* single Ir adatom at an Ni-substituted B-type step of Ir(111), with every second edge atom replaced by Ni: r2SCAN+rVV10 (remark: the adatom is metastable, as it's lower once it enters or rearranges the surface; the slab's magnetism may be an artefact; the added element's arrangement is assumed) energy at the step's foot relative to the terrace -0.992 eV
* isolated Ru adatom at the A-type step (square microfacet) of Ru(0001), with every third edge site occupied by Ge: RPBE (remark: functionals disagree on its spin; the added element's arrangement is assumed) energy at the step's foot relative to the terrace -1.009 eV